First-principles data

vdW-DF2 gives EtSH adsorbed on bare CoSi2(111), ending in a Si-Co-Si trilayer (coverage 0.91 per nm², intact) a shortest bond from adsorbate S to surface Co of 2.39 Å.

rev-vdW-DF2 predicts that HexSH adsorbed on bare Co(0001) (coverage 0.68 per nm², intact) (remark: at best metastable, as a reacted form is lower in r2SCAN+rVV10) has a shortest bond from adsorbate S to surface Co of 2.19 Å.